We ran mBEEF on titanium replacing lanthanum (TiLa) in lanthanum zirconium oxide pyrochlore (1 in 8) (remark: doubtful: it includes the strain energy of another functional's geometry) and found that its energy of substitution is 3.17 eV.